formula & symmetry & system & theory & IP [eV] \\
\hline
Bi2 Ca1 O4(11-1) surface & C2/c & top layer O, then Bi, BiO, 2 O, O and Bi, from the bulk band edges & HSE06 & 6.04 \\
tetragonal YOF(100) surface & P4/nmm & top layer a half layer of YOF, then YOF, from the bulk band edges & r2SCAN & 5.67 \\
2H-AgFeO2(10-11) surface & P63/mmc & top layer a half layer of Fe, then O, from the bulk band edges & HSE06 & 5.33 \\
ScInF6 & R-3 & (10-14) surface, ending in 2 F over ScInF2, from the bulk band edges & r2SCAN & 11.77 \\
Ge1 Mg1 O8 P2(001) surface & C2/m & top layer a half layer of Ge, then O, from the bulk band edges & HSE06 & 7.15 \\
YSnF7 & P21/c & (100) surface, ending in F over F, from the bulk band edges & HSE06 & 12.23 \\
As1 F1 Mn1 Sr1(114) surface & P4/nmm & top layer As, then Sr, from the bulk band edges & r2SCAN & 3.56 \\
hexagonal LaBr3(10-10) surface & P63/m & top layer Br, then Br and La, from the bulk band edges & HSE06 & 7.88 \\
RbMnF4·H2O(101) surface & C2/c & top layer H (out of FH), then Rb, F (out of FH) and O, from the bulk band edges & r²SCAN+U & 5.43 \\
C8H14N2O9Sr(20-1) surface & C2/c & top layer O (out of H2O), then C, C, H2O, HO2, C, H, N, HO, C, SrC2H4O, C, HO, N, H, C, HO2, H2O, C, C, H2O and HO2, from the bulk band edges & r²SCAN+rVV10 & 6.74 \\
Ag1 F10 Sr4(01-18) surface & R-3m & top layer F, then F and Sr, from the bulk band edges & HSE06 & 7.12 \\
As4 Cd1 Ga4 Se1(01-120) surface & R3m & top layer As4 Cd1 Ga4 Se1, then As4 Cd1 Ga4 Se1, from the bulk band edges & HSE06 & 5.42 \\
Bi3O2Se3 & I4/mmm & (100) surface, ending in Bi3O2Se3 over Bi3O2Se3, from the bulk band edges & r²SCAN+rVV10 & 4.62 \\
Ti2Pt2AlSb & I-42d & (101) surface, ending in half a plane of Pt over TiSb, from the bulk band edges & HSE06 & 4.73 \\
Si1 Te2(001) surface & I-42d & top layer 2 Te, then Si, from the bulk band edges & HSE06 & 5.62 \\
BaLa2PdO5 & P4/mbm & (110) surface, ending in half a plane of Ba2O2 over La, from the bulk band edges & r2SCAN & 3.45 \\
F3 Ge3 O4 P1(10-10) surface & R3 & top layer Ge (out of Ge2O), then F (out of GeF), O, a half layer of F and PO, from the bulk band edges & r2SCAN & 7.51 \\
Cd1 S2 Zn1(100) surface & Pmc21 & top layer CdS, then ZnS, from the bulk band edges & r2SCAN & 6.03 \\
Al1 C1 O1 Y1(10-10) surface & P63mc & top layer a half layer of Al2O2, then YC, from the bulk band edges & HSE06 & 4.01 \\
La1 Se2(10-1) surface & P21/c & top layer La, then Se, from the bulk band edges & HSE06 & 4.51 \\
Al2 Bi1 Sb1(001) surface & I-42d & top layer a half layer of Al, then BiSb, from the bulk band edges & HSE06 & 4.98 \\
Ca2 O4 Pd1(110) surface & Pbam & top layer Ca, then O and O, from the bulk band edges & r2SCAN & 3.62 \\
YBiO4 & P2/c & (001) surface, ending in O over O and YBi, from the bulk band edges & r2SCAN & 7.10 \\
As1 Ca1 Cu1(10-12) surface & P63/mmc & top layer CuAs, then 2 Ca, from the bulk band edges & r2SCAN & 3.10 \\